Calculated properties

Compound	Case	Method	Remark	Result
bilayer of GaSe-type Ga2SSe (S-Ga-Ga-Se from the bottom) on PtSe2 midway between AbC AccA and AbC BaaB stacking	sites lettered from the bottom, anions in capitals, strained to a common lattice	optB86b-vdW	not checked against measurements; sensitive to the choice of valence shells	energy relative to AbC AccA stacking 16.32 meV per unit cell; interlayer distance between facing atomic planes 3.173 Å
a bilayer of GaSe-type Ga2SSe (Se-Ga-Ga-S from the bottom) on SnS2 in AbC CbbC stacking	sites lettered from the bottom, anions in capitals, strained to a common lattice	LDA	not checked against measurements	energy relative to AbC AccA stacking 66.67 meV per unit cell; interlayer distance between facing atomic planes 3.710 Å; electrostatic potential step Δφ across the slab (vacuum above minus below) -181.8 mV
bilayer of GaSe-type GaInS2 (S-Ga-In-S from the bottom) on SnSe2 in AbC CbbC stacking	sites lettered from the bottom, anions in capitals, strained to a common lattice	rev-vdW-DF2	not checked against measurements; sensitive to the choice of valence shells	energy relative to AbC AccA stacking 69.88 meV per unit cell; interlayer distance between facing atomic planes 3.729 Å